Computed values

* P3221 SiO2(01-11) on R-3m NaHF2(01-12): r2SCAN+rVV10 with HSE06 band edges valence band discontinuity ΔEv (positive if higher in SiO2) 0.806 eV, conduction band discontinuity ΔEc (positive if higher in SiO2) -0.741 eV
* BiTeI on BiOI: HSE06 with r2SCAN's spin-orbit shift computed energy gap of BiOI 2.01 eV, computed energy gap of BiTeI 1.17 eV
* Cd0.75Zn0.25Te/Cd0.3125Hg0.6875Te heterojunction grown on MgTe(001): HSE06 with spin–orbit coupling conduction band discontinuity ΔEc (positive if higher in Cd0.3125Hg0.6875Te) -0.897 eV, valence band discontinuity ΔEv (positive if higher in Cd0.75Zn0.25Te) -0.360 eV, computed energy gap of Cd0.75Zn0.25Te 1.35 eV, computed energy gap of Cd0.3125Hg0.6875Te 0.0917 eV
* F-43m ZnSe(110) on R-3m B(11-20): r2SCAN+rVV10 with HSE06 band edges valence band discontinuity ΔEv (positive if higher in ZnSe) -1.18 eV, conduction band discontinuity ΔEc (positive if higher in ZnSe) -0.886 eV
* Pt(100)/SrNb2O6(101) junction: r2SCAN+rVV10 smallest cross-interface atomic separation 2.03 Å, interface dipole barrier 0.673 eV
* LuPd(111)/BiSe2(100) junction: r2SCAN+rVV10 smallest cross-interface atomic separation 2.64 Å, interface dipole barrier -2.31 eV
* film of Cu3NbS4(100) on GaAs(100), coincidence cell 2: r2SCAN+rVV10 with HSE06 band edges valence band discontinuity ΔEv (positive if higher in Cu3NbS4) -1.91 eV, conduction band discontinuity ΔEc (positive if higher in Cu3NbS4) -0.635 eV
* P42/nmc HfO2(001) on C2/c BiVO4(010): r2SCAN+rVV10 work of separation W_sep 2.21 J/m^2, smallest cross-interface atomic separation 2.19 Å, interface dipole barrier 0.0608 eV
* HfN(100)/InNbO4(010) junction: r2SCAN+rVV10 (remark: this method failed a lab check: work of separation) work of separation W_sep 2.52 J/m^2
* CuAlSe2(103)/CuGaS2(103) junction, coincidence cell 3: r2SCAN+rVV10 work of separation W_sep 1.76 J/m^2, smallest cross-interface atomic separation 2.22 Å, interface dipole barrier -0.376 eV
* film of SnO2(110) on Ca4Sb2O(001): r2SCAN+rVV10 with HSE06 band edges valence band discontinuity ΔEv (positive if higher in SnO2) -3.50 eV, conduction band discontinuity ΔEc (positive if higher in SnO2) -2.01 eV
* MoC(10-10)/MgPSe3(0001), coincidence cell 2: r2SCAN+rVV10 with HSE06 band edges (remark: this method failed a lab check: a barrier's change between two metals on one substrate) electron injection barrier 1.25 eV, hole injection barrier 1.75 eV
* P4/nmm SrHBr(001) on R-3m RbLaS2(10-14): r2SCAN+rVV10 work of separation W_sep 0.214 J/m^2, smallest cross-interface atomic separation 3.51 Å, interface dipole barrier 0.00846 eV
* film of NaBiO3(0001) on SnO2(101): r2SCAN+rVV10 with HSE06 band edges valence band discontinuity ΔEv (positive if higher in NaBiO3) 0.595 eV, conduction band discontinuity ΔEc (positive if higher in NaBiO3) 0.377 eV
* HfN(100)/Ca3PN(110) junction: r2SCAN+rVV10 smallest cross-interface atomic separation 2.46 Å, interface dipole barrier 0.756 eV
* Mg(10-10)/HfO2(011) [Pbca] junction, coincidence cell 4: r2SCAN+rVV10 (remark: this method failed a lab check: work of separation) work of separation W_sep 1.25 J/m^2